First-principles data

Calculations on the initial uptake of (cyclopentadienyl)tris(dimethylamido)hafnium after the inhibitor isopropanol (100 Pa; a layer with a one-molecule gap in each cell wherever it stays) on bare W(110) versus amorphous SiO2 with 4.1 OH per nm² (precursor at 10 Pa) with transition-state theory on rev-vdW-DF2//r2SCAN+rVV10 (no better than guessing on published processes) (remark: this method missed its lab check on sticking probabilities; first steps on ideal surfaces, not a film's selectivity; one patch of a glass that a learned potential made; the slab has a lower form; this approach missed its lab check on selectivity; uptake on SiO2 is rough; uptake on W(110) is rough) yield a log10 of the relative uptake rate on W(110) versus SiO$_2$ at 150 °C of -15.8, a log10 of the relative uptake rate on W(110) versus SiO$_2$ at 250 °C of -14.9 and a log10 of the relative uptake rate on W(110) versus SiO$_2$ at 350 °C of -14.2.
Calculations on the gas-phase dissociative electron attachment e⁻ + tBuOH → tBu⁻ + OH (parent molecule: tert-butanol) with ωB97M-V//ωB97X-D3(BJ) (remark: not checked against measurements) yield a thermochemical threshold at 0 K of 4.17 eV.
With rev-vdW-DF2, we obtain for the reaction Ru(C2H5)Cp(CO)2* → Ru(C2H4)Cp(CO)2* + H* on Ru(10-11) a length of the breaking C-H bond in the transition state of 1.55 Å, an abs(ν$_{imag}$) at the TS, rigid slab of 862 1/cm, a net Bader charge of the adsorbate at the transition state of -1.19 e and a ZPE difference between transition state and initial state of -0.16 eV.
With HSE06 on r2SCAN geometries, we obtain for a Ga atom (bonded to 5 O at 1.82 to 2.17 Å) in amorphous In-Ga mixed oxide with a molar In-to-Ga ratio of 1:1 (pristine structure from quench run 2) (remark: such values missed their lab check; a learned potential made the glass) a ⁷¹Ga C_Q of -13.5 MHz.
With transition-state theory on r2SCAN+rVV10, we obtain for HfCl4 adsorbed on a full inhibitor layer of 1-octanethiol (bound by OctSH → C8H17S* + ½ H2; 6.1 per nm²), less one molecule per cell, on clean Cu(111) (1.48 nm² supercell) (remark: not checked against measurements; with estimated vibrations) an Arrhenius E$_{des}$ for intact molecular desorption at 250 °C of 0.36 eV, a base-10 logarithm of the Arrhenius A factor for non-dissociative desorption in s⁻¹ at 250 °C of 16.5, a log10 of the molecular desorption rate constant in s⁻¹ at 150 °C of 12.1 and a log10 of the molecular desorption rate constant in s⁻¹ at 250 °C of 13.0.
With PBE0-D3(BJ) on r2SCAN+rVV10 geometries, we obtain for the reaction Si-O + HF → Si-F + H-O of one molecule with one Si-O bond in Si$_{30}$C$_{10}$O$_{55}$H$_{30}$ supercell representing OSG (SiCOH) with 1 terminal methyl per 3 Si (one bond chosen as representative, 1.62 Å long, coordination 4 O at the attacked Si and 2 Si at the leaving O, angle at that O 132°) (remark: barely checked against measurements; the glass is a bond-switching model; probably about 0.2 eV too low, to judge by coupled cluster on molecules; the highest of 2 saddles) an E$_{TS}$ (vs. free gas + empty glass) of 1.14 eV and a barrier height from the molecule's lowest-energy configuration adjacent to the bond of 1.53 eV.
Calculations on the gas-phase dissociative ionization e⁻ + GaMe(NH2)2 → GaMe(NH2)⁺ + NH2 + 2 e⁻ with CCSD(T)//ωB97X-D3(BJ) (remark: not checked against measurements) yield a thermochemical threshold at 0 K of 10.26 eV.
With GGA-PBEsol, we obtain for Ga-site P in GaAs (defect charge +1, spin magnetic moment 1 μ$_B$) (remark: from a small supercell, whose images affect the defect strongly) a phosphorus–arsenic distance for the 3 closest arsenic neighbors of 2.44 Å, a P–As stretching force constant for the 3 nearest As neighbors of 3.5 eV/Å², a 4th shortest P–As interatomic distance of 2.46 Å and a spring constant along the line from phosphorus to the 4th closest arsenic atom of 4.0 eV/Å².